{"formula": "amorphous InGaZnO4", "case": "Ga atom (bonded to 4 O; 3.88 Å from the defect) at an O vacancy holding one H (charge +1; as H on metal; the missing O was bonded to 2 Ga and 1 Zn; nearest metals Ga at 1.8 Å, Zn at 2.0 Å, Ga at 2.8 Å, Zn at 3.2 Å and In at 3.3 Å)", "xc": "LAK on r²SCAN geometries", "remark": "such values missed their lab check; a learned potential made the glass", "gallium-71 quadrupolar coupling C_Q [MHz]": -12.5}